First-principles data

ordered Cd₀.₇₅Zn₀.₂₅S₀.₇₅Te₀.₂₅ in P1, point defect Ag_Cd (site 2 of 6), 1 in 12 by DFT-r2SCAN -> a 4.078 Å, unit cell dimension b 9.513 Å, lattice constant c 11.07 Å, average distance from the impurity site to the 4 nearest atoms 2.638 Å, relative change in mean atomic volume -0.875 %
Sn₂TiO₄ in P4₂/mbc by DFT-r2SCAN -> formation energy -2.21 eV/atom
La₅GaSe₄ in I4/m by DFT-HSE06 -> theoretical Eg 0.00 eV
Zr₄IrPt₇Ag₄ in C2, far pair by MS-B86bl -> D(E) averaged from about 0.4 eV below to about 0.4 eV above EF 0.371 states/eV per atom
Mg₂Sn₂GeO₈ in C2/m, (100)-oriented surface, 15.0 Å film by DFT (LDA) -> ionization potential 6.28 eV
PtIn5 in P21/m, (100) surface, 8.3 Å film by BEEF-vdW -> D(E) averaged from about 0.4 eV below to about 0.4 eV above EF 0.494 states/eV per atom
Ag₇Sn in Fm3̄m, point defect Ge_Sn, 1 in 4 by DFT-HSE06 (remark: doubtful) -> D(E) averaged from about 0.4 eV below to about 0.4 eV above EF 0.256 states/eV per atom
FePt2Ni8, (100) film, about 12 Å thick (on the ordered crystal's own axes), with Pd for the outermost Pt by DFT-HSE06 (remark: doubtful) -> workfunction 4.27 eV
SnSb2Te4 in R-3m, Sc substituting for Sb, 1 in 8 by DFT (LDA) (remark: doubtful: it includes the strain energy of another functional's geometry) -> energy of substitution -2.59 eV
BaZn3Ga in I4mm by DFT-HSE06 -> D(E) averaged from about 0.2 eV below to about 0.2 eV above EF 0.457 states/eV per atom
Pt₃TaTeSe₇, two-dimensional structure by r2SCAN+SOC (remark: doubtful) -> workfunction 4.69 eV
ordered HfAl₂.₅Ga₀.₅ in C222 by DFT-r2SCAN -> D(E) averaged from about 0.4 eV below to about 0.4 eV above EF 0.316 states/eV per atom, excess enthalpy over a mechanical mixture of I4/mmm HfGa₃ and I4/mmm HfAl₃ 5.723 meV atom⁻¹
Cu₈In in I4/mmm by TM -> theoretical Eg 0.00 eV
Ni5InP in P4/mmm, neutral Ni vacancy (12-fold site), 28-atom cell by r2SCAN+rVV10 -> D(E) averaged from about 0.4 eV below to about 0.4 eV above EF 0.408 states/eV per atom
SnGe in Cm, neutral Sn vacancy (next to 3 Ge and 1 Sn), 36-atom cell, Ge-rich by BEEF-vdW (remark: doubtful: it includes the strain energy of another functional's geometry) -> formation energy 0.99 eV
NaAg2Cl3 in I4/mmm, (001) surface, 16.4 Å film by DFT-HSE06 -> CBM depth below vacuum 3.70 eV
Rb₂PdH₄ in I4/mmm, (100)-oriented surface, 6.0 Å film by AM05 -> CBM depth below vacuum 1.00 eV
YRh4CuGa2 in P4/mmm by DFT-r2SCAN -> a 4.344 Å, lattice constant c 6.232 Å
calcium stannate (CaSnO₃) in R3̄, (101̄1)-oriented surface, 13.6 Å film by DFT-r2SCAN -> CBM depth below vacuum 2.52 eV
BeZn₄S₅ in R3m, (112̄0)-oriented surface, 3.7 Å film by GAM (remark: doubtful: it includes the strain energy of another functional's geometry) -> surface energy σ 0.24 J/m²
CaTiIr2Ge in I-4m2 by r2SCAN+D3(BJ)+SOC -> D(E) averaged from about 0.2 eV below to about 0.2 eV above EF 0.583 states/eV per atom
L12 Ni₃Sn in Pm3̄m by optB86b-vdW -> D(E) averaged from about 0.4 eV below to about 0.4 eV above EF 0.851 states/eV per atom
Sc₃RhAl₃Si₂ in P6̄2m, point defect Cd_Al, 1 in 9 by DFT-HSE06 -> D(E) averaged from about 0.4 eV below to about 0.4 eV above EF 0.236 states/eV per atom
BaPdAs in P6̄m2, (112̄0)-oriented surface, 8.6 Å film by rev-vdW-DF2 -> workfunction 3.38 eV